Calculated properties

Task: estimate the transition-state theory on HSE06-D3(BJ)//r2SCAN+rVV10 result for (tert-butyl)phosphine adsorbed on amorphous Si₃N₄ with surface densities of 4.3 NH₂ and 4.3 NH per nm² (lateral cell area 1.16 nm², under 10 Pa of gas) (remark: not checked against measurements; one patch of a glass that a learned potential made; the slab has a lower form).
Answer: log10 of the fractional coverage of physisorbed or chemisorbed intact molecules in equilibrium with the gas at 250 °C, not counting reactions -6.7

Q: What does DFT-r2SCAN give for co-substituted antipolar Pbca-ZrO₂ with Y at a cation fraction of 12.5% and F at an anion fraction of 6.25% (no applied stress, one SQS realization with cell contents Zr₂₈Y₄O₆₀F₄) (remark: not checked against measurements)?
A: The energy difference from the polar Pca2_1 phase, E − E(Pca2_1) is -8.2 meV per formula unit.

Q: What does r2SCAN + T-matrix and Boltzmann transport give for Ga on Zn's site in wurtzite ZnO in P63mc (charge +1, no free-carrier scattering, 1e20 defects/cm³, averaged over directions) (remark: this method missed its lab check on dopants that give free carriers)?
A: The κ_L (300 K, defect mass perturbation only) is 48.0 W/m-K.

Q: What does PBEsol on r2SCAN geometries give for an extra Ga atom in organosilicate glass (SiCOH) with one methyl group to three Si (mean over cells' lowest sites) (remark: not checked against measurements; the glass is a bond-switching model; inside a band)?
A: The transition level ε(2+/+) measured from the VBM is -0.38 eV.